Compound	Symmetry	System	Theory	Remark	Energy relative to the Cmmm phase [meV per atom]
AgSbTe2	Amm2	-	sX-LDA	doubtful: it includes the strain energy of another functional's geometry	36.22
Ir2Ti	Fd-3m	-	LDA	doubtful: it includes the strain energy of another functional's geometry	449.5
LaO4SrV	Cmcm	-	SevenNet-0 (machine-learned potential)	-	2.95
LaPd4Zn	F-43m	-	RPA@r²SCAN	-	97.21
U3O8	P-62m	started as Amm2	PBEsol+SOC	-	-0.87
TiNi5	P63/mmc	-	optB86b-vdW	doubtful: it includes the strain energy of another functional's geometry	119.9
Ta2O5 (tantala)	I4/mmm	-	MACE-MPA-0 (machine-learned potential)	-	124.2
CuPt5	P-62m	-	LDA	doubtful: it includes the strain energy of another functional's geometry	91.02
Au2BiSr2	Immm	-	r²SCAN+SOC	doubtful	61.69